Computed values

Ca2ClFH4Rb2 in I4/mmm by PET-MAD-S 1.6 (machine-learned potential) (remark: without LO-TO splitting) => highest phonon wavenumber at q = 0 (without LO–TO splitting) 1213 cm⁻¹